At the TM level, the Ca_In⁰ defect in CaInAlS4 [Cmcm] (vs. pure elements, 28 atoms/cell) (remark: doubtful: it includes the strain energy of another functional's geometry) shows a defect formation energy of -1.41 eV.
At the hybrid DFT (HSE06) level, a neutral P interstitial in Ca4GaP [P4/mmm] (24-atom cell, from the pure elements) (remark: doubtful: it includes the strain energy of another functional's geometry) shows a defect formation energy of -1.39 eV.
According to r2SCAN+rVV10, the C_i⁰ defect in MgB2C2 [Pnnm] (vs. pure elements, 60 atoms/cell) has a defect formation energy of 4.43 eV.
According to DFT (LDA), the Cu_i⁰ defect in VCl3 [P-31m] (supercell size: 24 atoms, chemical potential limit: V-rich) (remark: doubtful: it includes the strain energy of another functional's geometry) has a defect formation energy of 0.64 eV.
According to DFT (LDA), a neutral Cd vacancy (site 2 of 3) in CdS [R3m] (24-atom cell, S-rich) (remark: doubtful: it includes the strain energy of another functional's geometry) has a defect formation energy of 2.95 eV.
At the PET-OMat-S (machine-learned potential) level, the Vac_Si⁰ defect (next to 3 Ge, 3 Mo, 2 Si and 2 Ta) in TaMo3Ge4Si4 [Pm] (vs. pure elements, 24 atoms/cell) shows a defect formation energy of 3.15 eV.
According to r2SCAN+D3(BJ)-ATM, the La_K⁰ defect (site 1 of 2) in RbK2LaI6 [R3] (vs. pure elements, 30 atoms/cell) has a defect formation energy of 1.88 eV.
According to DFT (r2SCAN), the Vac_Te⁰ defect (site 2 of 2) in La8Ge3AsTe4 [R-3m] (vs. pure elements, 32 atoms/cell) has a defect formation energy of 4.57 eV.
At the TM level, the Vac_Ga⁰ defect (site 1 of 3) in Cu4Ga3AlO8 [P2/m] (vs. pure elements, 32 atoms/cell) (remark: doubtful: it includes the strain energy of another functional's geometry) shows a defect formation energy of 6.61 eV.
At the WC level, the Va_Zr⁰ defect (site 1 of 2) in Zr3V2C5 [R-3m] (vs. pure elements, 40 atoms/cell) (remark: doubtful: it includes the strain energy of another functional's geometry) shows a defect formation energy of 8.35 eV.
At the MS0 level, the Vac_Pt⁰ defect in PtPd4Se8 [R-3m] (vs. pure elements, 52 atoms/cell) (remark: doubtful: it includes the strain energy of another functional's geometry) shows a defect formation energy of -0.55 eV.
At the DFT (PBEsol) level, the Vac_Na⁰ defect (site 1 of 2) in Na3BS3 [C2/c] (vs. pure elements, 28 atoms/cell) shows a defect formation energy of 2.88 eV.
At the DFT (PBEsol) level, the Vac_Si⁰ defect (site 2 of 3) in Mg3GeSi4N8 [C2] (vs. pure elements, 32 atoms/cell) shows a defect formation energy of 5.28 eV.
At the r2SCAN+SOC level, a neutral C interstitial in LaPdGa5 [P4/mmm] (28-atom cell, from the pure elements) shows a defect formation energy of 1.12 eV.
According to MACE-MPA-0 (machine-learned potential), a neutral I interstitial in K2LaO6I [Fm-3m] (40-atom cell, from the pure elements) has a defect formation energy of 4.98 eV.
At the DFT (r2SCAN) level, the Vac_Te⁰ defect in HgGa2Se3Te [P1] (vs. pure elements, 35 atoms/cell) shows a defect formation energy of 1.68 eV.
At the r2SCAN+rVV10+SOC level, a neutral Ga vacancy (4-fold site) in La2Rh4ZnGa3 [P-4m2] (30-atom cell, from the pure elements) (remark: doubtful: it includes the strain energy of another functional's geometry) shows a defect formation energy of 2.48 eV.
At the DFT (PBEsol) level, the Vac_In⁰ defect (site 7 of 7) in In7AlP4As4 [Pm] (vs. pure elements, 32 atoms/cell) (remark: doubtful) shows a defect formation energy of 3.67 eV.
At the hybrid DFT (HSE06) level, a neutral Ni vacancy (site 2 of 4) in RhCoNi4Al6 [Pmm2] (24-atom cell, from the pure elements) (remark: doubtful: it includes the strain energy of another functional's geometry) shows a defect formation energy of 1.04 eV.
According to hybrid DFT (HSE06), the Vac_Sc⁰ defect in ScFeGe [P4/nmm] (vs. pure elements, 24 atoms/cell) (remark: doubtful: it includes the strain energy of another functional's geometry) has a defect formation energy of 3.43 eV.
At the rev-vdW-DF2 level, the Vac_Al⁰ defect (site 1 of 3) in WAl3 [Pmm2] (supercell size: 32 atoms, chemical potential limit: Al-rich) (remark: doubtful: it includes the strain energy of another functional's geometry) shows a defect formation energy of 0.98 eV.
According to hybrid DFT (HSE06), a neutral Sc vacancy in Sc4RuIr3 [I4/mmm] (32-atom cell, from the pure elements) (remark: doubtful: it includes the strain energy of another functional's geometry) has a defect formation energy of 5.90 eV.
At the DFT (r2SCAN) level, the H_i⁰ defect in MgAg14Al [Amm2] (vs. pure elements, 32 atoms/cell) (remark: doubtful: it includes the strain energy of another functional's geometry) shows a defect formation energy of 0.73 eV.
At the optPBE-vdW level, the Rh_Al⁰ defect (next to 5 Al) in BaRhAl6 [P4/mmm] (vs. pure elements, 32 atoms/cell) (remark: doubtful) shows a defect formation energy of -0.63 eV.
According to optB88-vdW, the Vac_Se⁰ defect (site 3 of 8) in Ta2Sn3S2Se8 [P3m1] (vs. pure elements, 45 atoms/cell) (remark: doubtful: it includes the strain energy of another functional's geometry) has a defect formation energy of 2.67 eV.
According to hybrid DFT (HSE06), a neutral Te-on-Se antisite (site 1 of 2) in Cd4SSe2Te [Pma2] (32-atom cell, from the pure elements) has a defect formation energy of 0.46 eV.
According to MACE-MPA-0 (machine-learned potential), the Ir_Cr⁰ defect (site 2 of 2) in CrIr2 [P-62m] (supercell size: 27 atoms, chemical potential limit: Cr-rich) has a defect formation energy of 0.74 eV.
At the DFT (r2SCAN) level, the Cd_Zn⁰ defect in MgCd2Zn2O5 [Cm] (vs. pure elements, 30 atoms/cell) shows a defect formation energy of 1.09 eV.
At the DFT (r2SCAN) level, a neutral Zr vacancy (site 1 of 2) in Zr4NbN5 [R-3m] (30-atom cell, from the pure elements) shows a defect formation energy of 2.47 eV.
According to DFT (PBEsol), the Mn_Ni⁰ defect in Mn3Fe3Ni [R3m] (vs. pure elements, 28 atoms/cell) (remark: doubtful) has a defect formation energy of 0.01 eV.
According to r2SCAN+SOC, the Ga_Y⁰ defect in Y3GaO [Pm-3m] (vs. pure elements, 40 atoms/cell) has a defect formation energy of 1.31 eV.
According to r2SCAN+rVV10, the Vac_Mg⁰ defect (next to 3 Ni and 5 Rh) in Mg4Rh3Ni [R-3m] (vs. pure elements, 32 atoms/cell) has a defect formation energy of 3.36 eV.